| crystal | symmetry | case | theory | result |
|---|---|---|---|---|
| Sn4GeS4Se6 | Cm | sheet, 2 layers | r2SCAN+D3(BJ) | cleavage energy 0.32 J m-2 |
| Hf2RuSi2 | P4/mbm | (100) surface, 12.5 Å film | r2SCAN+SOC | WF 4.18 eV |